Computed values

## Ba2HfSe4 in #139, holes
r²SCAN with spin–orbit coupling results
remark: The undoped crystal's own electrons and holes change the coefficient by 10 μV/K or more up to 10¹⁸ per cm³ at 600 K and up to 10¹⁹ at 900 K, and the second set's often at heavier doping and lower temperature too. Those values, of which some even have their sign reversed, hang on the gap, and on giving electrons and holes the same relaxation time. r2SCAN usually makes a gap too narrow. HSE06 gives these bands a gap of 1.12 eV
highest power factor over relaxation time (300 K): 18 ×10¹⁰ W/(m K² s)
highest power factor over relaxation time (600 K): 39 ×10¹⁰ W/(m K² s)
highest power factor over relaxation time (900 K): 48 ×10¹⁰ W/(m K² s)

## Sr2GeF8 in #12, holes
r²SCAN with spin–orbit coupling results
highest power factor over relaxation time (300 K): 14 ×10¹⁰ W/(m K² s)
highest power factor over relaxation time (600 K): 15 ×10¹⁰ W/(m K² s)
highest power factor over relaxation time (900 K): 16 ×10¹⁰ W/(m K² s)

## As4Se3 in #166, holes
r²SCAN with spin–orbit coupling results
remark: The undoped crystal's own electrons and holes change the coefficient by 10 μV/K or more up to 10¹⁹ per cm³ at 300 K, up to 10²⁰ at 600 K and up to 10²⁰ at 900 K, and the second set's often at heavier doping and lower temperature too. Those values, of which some even have their sign reversed, hang on the gap, and on giving electrons and holes the same relaxation time. r2SCAN usually makes a gap too narrow. HSE06 gives these bands a gap of 0.14 eV
highest power factor over relaxation time (300 K): 10 ×10¹⁰ W/(m K² s)
highest power factor over relaxation time (600 K): 13 ×10¹⁰ W/(m K² s)
highest power factor over relaxation time (900 K): 12 ×10¹⁰ W/(m K² s)

## rock-salt SrPo, conduction-band electrons
r²SCAN with spin–orbit coupling results
highest power factor over relaxation time (300 K): 10 ×10¹⁰ W/(m K² s)
highest power factor over relaxation time (600 K): 28 ×10¹⁰ W/(m K² s)
highest power factor over relaxation time (900 K): 50 ×10¹⁰ W/(m K² s)

## chalcopyrite AgGaSe2, holes
HSE06 with spin–orbit coupling results
highest power factor over relaxation time (with a coefficient of at least 100 microvolt per K, 300 K): 5.8 ×10¹⁰ W/(m K² s)

## ordered CuIn0.5Al0.5Se0.5S1.5 in #1, conduction-band electrons
HSE06 with spin–orbit coupling results
highest power factor over relaxation time (300 K): 1.8 ×10¹⁰ W/(m K² s)
highest power factor over relaxation time (600 K): 4.8 ×10¹⁰ W/(m K² s)
highest power factor over relaxation time (900 K): 8.5 ×10¹⁰ W/(m K² s)

## Cu2MgSiTe4 in I-42m, electrons
HSE06 with spin–orbit coupling results
highest power factor over relaxation time (with a coefficient of at least 100 microvolt per K, 300 K): 5.3 ×10¹⁰ W/(m K² s)
highest power factor over relaxation time (with a coefficient of at least 100 microvolt per K, 600 K): 20 ×10¹⁰ W/(m K² s)

## ordered Ba0.2Ca0.8Se in #12, holes
r²SCAN with spin–orbit coupling results
highest power factor over relaxation time (300 K): 6.1 ×10¹⁰ W/(m K² s)
highest power factor over relaxation time (600 K): 16 ×10¹⁰ W/(m K² s)
highest power factor over relaxation time (900 K): 26 ×10¹⁰ W/(m K² s)